{"formula": "LaPdZnGe₂", "sg": "I4̄m2, #119", "case": "nickel at the zinc position, 1 in 5", "xc": "DFT-HSE06", "DOS within ~0.4 eV of E_F [states/eV per atom]": 0.272}
{"formula": "Mn₄ZnN₃", "sg": "P6₃/mmc, #194", "case": "cadmium at the zinc position, 25% Cd", "xc": "DFT-PBEsol", "DOS within ~0.4 eV of E_F [states/eV per atom]": 0.608, "spin polarization near the Fermi level [%]": -18.12, "net magnetic moment of the simulation cell (spin only) [μ_B]": 33.55, "largest atomic spin magnetic moment [μ_B]": 2.272}
{"formula": "Zr₂S", "sg": "Cmcm, #63", "xc": "DFT-r2SCAN", "cell length a [angstrom]": 3.446, "lattice parameter b [angstrom]": 5.968, "c-axis length [angstrom]": 11.92, "density [g/cm^3]": 5.810, "average distance from each atom to its closest neighbor [angstrom]": 2.654, "mean bond length at the S site for 6-fold coordination [angstrom]": 2.654}
{"formula": "Ti₄MoIr₃ (100) surface", "sg": "I4/mmm, #139", "case": "6.6 Å film", "xc": "DFT-r2SCAN", "computed E_g [eV]": 0.0}